Simulation summary

At the r2SCAN level, Nb substituting for V in TaVPt6 (space group P4/mmm) (1 in 4) (remark: doubtful) shows a substitution energy E_sub of 0.00 eV.
At the PET-OMat-S (machine-learned potential) level, Zr substituting for Pu in PuIr2 (space group Fd-3m) (1 in 8) shows a substitution energy E_sub of 0.55 eV.
At the PBEsol level, a Br-on-Te substitution (Br_Te) (site 3 of 4) in Mg3Zn5Se4Te4 (space group Pm, #6) (1 in every 8 substituted) shows a substitution energy E_sub of 0.55 eV.
At the vdW-DF3-opt2 level, a Pb-on-Mg substitution (Pb_Mg) in Mg4As3 (space group I-43d, #220) (1 in every 16 substituted) (remark: doubtful: it includes the strain energy of another functional's geometry) shows a substitution energy E_sub of 1.36 eV.
According to optB88-vdW, a W-on-Mo substitution (W_Mo) in MoCuAl4 (space group P4/mmm, #123) (1 in every 4 substituted) (remark: doubtful: it includes the strain energy of another functional's geometry) has a substitution energy E_sub of 0.47 eV.
According to r2SCAN, S substituting for N (next to 4 Cr, 1 Mo and 1 Ta) in TaMo2CrN2 (space group P4mm) (1 in 8) has a substitution energy E_sub of 1.36 eV.
At the PBEsol level, a Na-on-Mg substitution (Na_Mg) in wolframite-type magnesium tungstate (space group P2/c, #13) (1 in every 4 substituted) shows a substitution energy E_sub of 4.38 eV.
At the r2SCAN level, As substituting for Si (site 6 of 11) in SnSi11 (space group Pm) (1 in 22) shows a substitution energy E_sub of 0.35 eV.